Formula, System, Theory, Remark, Quadrupole coupling C_Q of ¹¹⁵In [MHz]
amorphous InGaZnO₄ quenched at 3 K/ps, "In atom (bonded to 6 O; 2.91 Å from the defect) at interstitial H (charge -1; as a hydroxyl; nearest metals Ga at 2.4 Å, In at 2.7 Å, Ga at 2.7 Å, In at 2.9 Å and Ga at 3.2 Å)", LAK on r2SCAN geometries, "such values missed their lab check, which had only other elements; a learned potential made the glass; it may ionize in a larger cell; metals trap two of the electrons, and in HSE06 such forms are almost never as stable as charge +1", 161